Calculated properties

K2Na3TlCl6 (C2/m) by r²SCAN+rVV10 → Cl 3p-band center vs. VBM (occupied states) -1.73 eV